DFT results

According to r²SCAN, orthorhombic ordered Cd0.5Zn0.5Sb2 (#22) has a GH of 18.96 GPa, a VRH Young's modulus of 48.48 GPa, a ν_VRH of 0.278, a polycrystalline longitudinal sound velocity of 3.168 km s⁻¹ and an aggregate shear-wave velocity VS of 1.756 km s⁻¹.